Si<sub>2</sub>H<sub>6</sub>* → SiH<sub>3</sub>SiH<sub>2</sub>* + H* on Mo(321) precovered with 7.2 Cl/nm² (in-plane cell area 1.11 nm²) was studied in rev-vdW-DF2 (remark: this method missed its lab check on clean surfaces' barriers; the layer rearranges into a higher form than its reference, and a lower one may exist; an adsorbate has partly split; an adsorbed state may be short-lived), where its reverse activation energy relative to the separately adsorbed products equals 1.59 eV.

The recoil ejection of Al from the surface of clean Al(110) surface after addition of 1.1 O/nm² (Al given 5.551 eV along the outward surface normal, 6 Al-Al and 1 Al-O bonds to the rest of the surface, Δz = 0.43 Å below the highest atom, 0.90 nm² cell, 0 K, single run) was studied in r2SCAN molecular dynamics, where its F<sub>restoring</sub> on Al at t = 8.53 fs equals 0.92 eV/Å, its F<sub>restoring</sub> on Al at t = 17.57 fs equals 0.92 eV/Å, its F<sub>restoring</sub> on Al at t = 25.48 fs equals 1.27 eV/Å, its F<sub>restoring</sub> on Al at t = 35.68 fs equals 1.64 eV/Å, its F<sub>restoring</sub> on Al at t = 47.13 fs equals 1.70 eV/Å and its F<sub>restoring</sub> on Al at t = 58.12 fs equals 1.47 eV/Å.

Within LAK with a full core hole on r2SCAN geometries, a hydroxyl's O at interstitial H (charge +1) in amorphous Ga-Zn oxide (Ga:Zn = 1:5) (remark: such values missed their lab check; a learned potential made the glass; some sites include a lasting rearrangement of the glass) is found to have an onset energy E<sub>onset</sub> of the O K absorption edge at 0.25 Mb (average of 28 site values, 1 eV broadening, calibrated against the measured ZnO peak) of 533.58 eV, a lowest O K-edge XAS onset energy among 28 sites (at a cross section of 0.25 Mb, broadened by 1 eV, aligned to the experimental ZnO peak) of 532.79 eV, a highest O K-edge XAS onset energy among 28 sites (at a cross section of 0.25 Mb, broadened by 1 eV, aligned to the experimental ZnO peak) of 534.24 eV, a 1σ(E<sub>onset</sub>) for O K-edge absorption over 28 sites of 0.32 eV, an O K-edge XANES onset at 0.25 Mb (mean of the 5 sites with 1 Ga and 2 Zn nearest neighbours, broadened by 1 eV, energy scale aligned to the measured ZnO peak) of 533.61 eV and an onset energy E<sub>onset</sub> of the O K absorption edge at 0.25 Mb (average of the 19 sites with a first coordination shell of 3 Zn, 1 eV broadening, calibrated against the measured ZnO peak) of 533.56 eV.

Within r2SCAN+rVV10 on r2SCAN geometries, Au interstitial in hydrogenated amorphous silicon nitride (a-SiN:H, 20 at.% H) (ground-state site in each structural model, averaged over models) (remark: not checked against measurements; the glass is a bond-switching model; the guest binds to a flaw of the glass in some cells; inside a band) is found to have a trap level E<sub>t</sub> − E<sub>v</sub> (3+/+) of -0.11 eV.

Within ωB97M-V/SMD//B3LYP-D4, Si-O bond breaking by acid hydrolysis (H<sub>3</sub>O⁺, aqueous) in the SiF<sub>3</sub>-OSiH<sub>3</sub> cluster model of SiO<sub>2</sub> (no further explicit solvent waters, etchant at 1 M, associative pathway) (remark: this method missed its lab check; with so few waters the separated reactants lie too high, so the etchant seems too reactive) is found to have a ΔG<sub>TS1</sub> referenced to the separate reactants (Si–O bond making and H transfer, T = 25 °C) of 109.9 kJ/mol, a free energy ΔG of the reaction intermediate referenced to infinitely separated reactants (adduct, 25 °C) of 68.4 kJ/mol, a Gibbs free energy of TS2 (Si–O bond cleavage with H transfer) relative to the separated reactants at 25 °C of 109.1 kJ/mol and a ΔG(separated reactants → product complex) at 25 °C of 52.7 kJ/mol.

The helium interstitial (He<sub>i</sub>) in tungsten monocarbide (P-6m2) (at 1 bar He, assuming no compound formation) was studied in PBEsol on rescaled r2SCAN geometries (remark: not checked against measurements), where its base-10 logarithm of the solid solubility of helium at 100 °C in atoms per matrix atom equals -79.8, its base-10 logarithm of the solid solubility of helium at 400 °C in atoms per matrix atom equals -47.2 and its base-10 logarithm of the solid solubility of helium at 800 °C in atoms per matrix atom equals -32.1.

Within DD-r2SCAN, a tin dopant on an yttrium site (Sn<sub>Y</sub>) in cubic yttrium(III) oxide (Ia-3) (on Y bonded to 6 O at 2.28 Å on average, magnetization 0 μB per cell at charge -1 and 1 μB per cell at charge -2) (remark: one charge is never the lowest (negative U); from an extrapolated curve; such values missed their lab check) is found to have a Franck–Condon shift d<sub>FC</sub> in charge state -2, from the geometry of charge state -1 of 1.47 eV and a Huang–Rhys factor S for relaxation in charge state -2 from the geometry of charge state -1 of 70.

A freestanding 4.09 nm thick membrane with (110) surface orientation, made of tungsten silicide (I4/mmm) (at 300 K, for charge transport in the [1-1-1] direction in a slab of 18 atomic planes) was studied in PBEsol + non-self-consistent spin-orbit coupling on rescaled r2SCAN geometries (remark: not checked against measurements), where its ballistic Landauer conductance per unit width at μ − E<sub>F</sub> = -0.2 eV equals 12.4 G₀/nm, its ballistic Landauer conductance per unit width at μ − E<sub>F</sub> = -0.1 eV equals 11.3 G₀/nm, its ballistic Landauer conductance per unit width at μ − E<sub>F</sub> = +0.1 eV equals 11.7 G₀/nm and its ballistic Landauer conductance per unit width at μ − E<sub>F</sub> = +0.2 eV equals 11.8 G₀/nm.

The etch step F2(g) → F (on a further Ge) + F (on a further Si), with the surface's Si-Ge and Ge-F parted, and Ge-F formed (the first reaction of F2 near the Si-Si back bond of (*Si)SiF3; once the site has reacted with 2 F2) on Si<sub>0.5</sub>Ge<sub>0.5</sub>(100)-(2×1) with its dimer atoms each bearing one F (near the site: one Si atom starts bonded to Si at 2.34, Si at 2.36, Si at 2.38, Ge at 2.40 Å, 1.22 nm² cell) was studied in transition-state theory on RPBE//r2SCAN+rVV10 (remark: r2SCAN+rVV10 missed its lab check on barriers; another bond may react more easily; one random arrangement of the alloy; the saddle may be that of another motion), where its lg(r/s⁻¹) per free surface site at 25 °C, starting from the gas at a pressure of 1 Torr equals -3.1, its lg(r/s⁻¹) per free surface site at 250 °C, starting from the gas at a pressure of 1 Torr equals -0.4 and its lg(r/s⁻¹) per free surface site at 600 °C, starting from the gas at a pressure of 1 Torr equals 1.2.

The reaction Cl* + AlMe2* → AlMe2Cl (ligand's removal by a reducing agent's fragment; following AlMe2Cl → AlMe2* + Cl*; the grafted Al is bonded to three Rh of the surface) on bare Rh(111) (0.99 nm² cell) was studied in RPBE//r2SCAN+rVV10 (remark: not checked against measurements; its electronic state is in doubt; r2SCAN+rVV10's magnetism here may be an artefact), where its E<sub>rxn</sub> to fully separated products equals 0.78 eV, its reaction energy ΔE before by-product desorption, products adsorbed equals 0.03 eV and its desorption energy E<sub>des</sub> (gaseous product) equals 0.75 eV.

A C atom (in C12H33HfN4; bonded to 3 H and N; 1.6 Å above the adsorbate-free surface's top heavy atom; one of 2 alike) of reacted Hf(NEtMe)4 (turned into C12H33HfN4 (with H from the slab, on O)) on α-quartz SiO<sub>2</sub>(0001) with a geminal silanol density of 9.7 nm⁻² (coverage = 0.70/nm2) was studied in HSE06 ΔSCF on r2SCAN+rVV10 geometries (remark: not checked against measurements; other products may be lower), where its C 1s core-level shift (CLS) vs. C bonded to 3 H and N in gas-phase TEMAH, averaged over 4 such atoms equals -0.64 eV.

Within r2SCAN-D4/SMD//B3LYP-D4 with 12 explicit outer waters, C<sub>6</sub>H<sub>5</sub>N<sub>3</sub> binding to [In(C<sub>6</sub>H<sub>5</sub>N<sub>3</sub>)(H<sub>2</sub>O)<sub>5</sub>]³⁺ in water (giving [In(C<sub>6</sub>H<sub>5</sub>N<sub>3</sub>)<sub>2</sub>(H<sub>2</sub>O)<sub>4</sub>]³⁺ + H<sub>2</sub>O) (ligand, in any protonation state: benzotriazole) (remark: the same calculation in ωB97M-V/SMD missed its lab check; the method's mean absolute error on like measurements is 2.9 log units) is found to have a log10 of the stability constant at 25 °C of 1.1.

Sc on Hf's site next to Ti on Hf's site in HfZrO4 (Pc) (polar orthorhombic phase, Hf and Zr in alternate (001) planes, charge 0, spin 1/2, about C1 symmetry, nucleus: Ti with 7 O at 1.86 to 2.34 Å, part of the defect, 2.16 Å from the atom with the most spin) was studied in PBEsol on HSE06 geometries (remark: transition-metal guests' couplings missed their lab check; a lower, rearranged state exists; the orbital term is left out, and may be large), where its dipolar hyperfine constant T for ⁴⁷Ti (A∥ = a<sub>iso</sub> + 2T) equals -0.11 MHz.

Within ωB97X-D3(BJ), the gas-phase reaction Nb(CH<sub>3</sub>O)F<sub>4</sub> + CH<sub>3</sub>OH → Nb(CH<sub>3</sub>O)<sub>2</sub>F<sub>3</sub> + HF is found to have a new H–F bond length in the second product of 0.93 Å and a MBO(H–F) for the new bond in the second product of 0.97.

Within r2SCAN+rVV10, the polar Pca2₁ phase of Hf<sub>0.75</sub>Zr<sub>0.25</sub>O<sub>2</sub> with 6.25 cat.% Sc and compensating vacancies on 1.56% of O sites (zero stress, one Hf<sub>23</sub>Zr<sub>7</sub>Sc<sub>2</sub>O<sub>63</sub> special quasirandom structure (SQS)) is found to have a ⟨δ<sub>polar</sub>⟩ of the anions from fluorite sites of 0.272 Å.

the O<sub>3</sub> adsorbate on Ir(211) precovered with acetylacetonate (acac) at an areal density of 1.6 nm⁻² (1.82 nm² cell, acac: acetylacetonate) was studied in rev-vdW-DF2 (remark: includes a transfer of charge that depends on the cell, and is probably overstated; an adsorbed state may be short-lived; only a state on top of the layer, and a chemisorbed one may have been missed; it may split as it lands; the layer has a lower arrangement that the search missed; the search may have missed a lower arrangement of the layer), where its net QTAIM charge on the adsorbate equals -0.49 e, its ΔWF on adsorption equals 0.60 eV and its ω<sub>max</sub> of the adsorbate (harmonic) equals 1033 1/cm.

an N dangling bond (backed by two Si) with S in place of the N near the interface of Si2N2O on Si(001) (0.4 Å into the amorphous Si2N2O from interface 1) was studied in HSE06 (remark: one site in one model; not checked against measurements), where its passivation reaction energy (negative if exothermic) exchanging atoms with orthorhombic S8 and N2 molecules (Fermi level at mid-gap of Si) equals 0.39 eV.

Within r2SCAN on r2SCAN+rVV10 geometries, Hf-doped 2H-MoTe<sub>2</sub> (P63/mmc) with 4.17% of Mo sites substituted (5.4×10²⁰ cm⁻³) (bulk layered crystal, periodic neutral dopants, undoped r2SCAN+rVV10 lattice, site symmetry mm2, no SOC) (remark: not checked against measurements; another form is close in energy, and other methods may prefer it; its carriers are neither clearly free nor bound) is found to have a shift of the lowest majority-spin component of the split CBM relative to the undoped CBM of -0.218 eV, a spectral weight of the lowest level arising from conduction-band-edge splitting in the majority-spin channel of 15 %, a change in energy on doping of the second-lowest component of the split majority-spin conduction band edge of 0.000 eV, a SW of the second-lowest conduction-band-edge sublevel, majority spin of 31 %, a doping-induced shift of the third-lowest level into which the conduction band edge splits, majority spin of 0.060 eV and a spectral weight of the third-lowest level into which the conduction band edge splits, majority spin of 44 %.

Within r2SCAN ΔSCF on r2SCAN+rVV10 geometries, a Sb atom (in C4H12N2Sb; bonded to 2 N, and to N of the surface) of the adsorbed product of the step N-H* + Sb(NMe2)3 → N-Sb(NMe2)2* + HNMe2 on β-Si3N4(0001) with 6.0 NH2 and 6.0 NH per nm² (coverage 0.67 per nm²) (remark: its lab check passed, but had no case like this; its calibration, in a metal, may not carry over; the product may have lower forms; less sure, as electrons probably drifted into a level that the hole pulls down) is found to have a binding energy E<sub>b</sub> of the antimony 3d5/2 level with respect to the vacuum level of the surface without adsorbates (calibrated to one measured line) of 533.53 eV.

Within r2SCAN+rVV10//rev-vdW-DF2, AlCl3(ad) → AlCl2(ad) + Cl(ad) on Al/Ir-terminated IrAl(110) precovered with 3.9 × 10¹⁴ Al atoms/cm² (simulation cell of 1.02 nm² in the surface plane) (remark: the same calculation in rev-vdW-DF2 missed its lab check on clean surfaces' barriers) is found to have an apparent activation energy relative to the gas-phase reactant of -1.59 eV.

Within r2SCAN+rVV10//rev-vdW-DF2, the CH<sub>3</sub>NC(CH<sub>3</sub>)NCH<sub>2</sub> adsorbate on the Al/Ru-terminated RuAl(110) facet (remark: the same calculation in rev-vdW-DF2 missed its lab check on binding energies; the slab's lower magnetic state isn't used) is found to have an adsorption Gibbs free energy ΔG<sub>ads</sub>(T, p) at T = 200 °C and p = 10 Pa, harmonic approximation of -2.07 eV, an adsorption Gibbs free energy ΔG<sub>ads</sub>(T, p) at T = 300 °C and p = 10 Pa, harmonic approximation of -1.76 eV and an adsorption Gibbs free energy ΔG<sub>ads</sub>(T, p) at T = 400 °C and p = 10 Pa, harmonic approximation of -1.46 eV.

Within PBEsol + Landauer transport, Ag substituting for Al at the Σ5 (310)[001] symmetric tilt grain boundary in θ-CuAl2 (number of solute atoms per unit GB area = 2.2 nm⁻²) (remark: the same calculation in r2SCAN missed its lab check on pure metals' clean boundaries; may include another fault beside the boundary; may not be converged) is found to have an additional specific resistance due to the solute of 0.121 fΩ m², an AR of 0.568 fΩ m², an average reflection probability R of 35.2 % and a specific Landauer conductance (per unit area) of 0.6195 ×10¹⁵ S/m².

the product complex of the gas-phase protolysis Ni(CH2CHCH2)Cp + HBr → NiCpBr + CH3CHCH2 (spin singlet) was studied in PW6B95-D3(BJ)//ωB97X-D3(BJ) (remark: not checked against measurements), where its H(298 K) − ΣH(free reactants, 298 K) equals -111.6 kJ/mol.

Within harmonic transition-state theory on RPBE//rev-vdW-DF2, the reaction (CH3)3CN* → CH3C(CH2)(CH3)N* + H* on Si-terminated tetragonal MoSi2(112) precovered with 7.3 N per nm² (1.24 nm² cell) (remark: the surface itself rearranges; an adsorbed state may be short-lived; the layer has a lower arrangement that the search missed; may include a further rebuilding of the surface) is found to have a base-10 logarithm of the forward reaction rate constant in s⁻¹ at 200 °C of -5.8, a base-10 logarithm of the forward reaction rate constant in s⁻¹ at 300 °C of -2.5 and a base-10 logarithm of the forward reaction rate constant in s⁻¹ at 400 °C of -0.3.